First-principles data

a 4-atom Pd cluster on monolayer MoS2, unreacted with the surface / r²SCAN+rVV10 (remark: this method missed its lab check) / energy of the heaped or upright form less the flat-lying form: 0.06 eV
a 3-atom Bi cluster on Si(100)-(2×1), with one H on each dimer atom, unreacted with the surface / r²SCAN+rVV10 (remark: this method missed its lab check; rests on an intact structure that is metastable against reacting with the surface) / energy of the heaped or upright form less the flat-lying form: -0.09 eV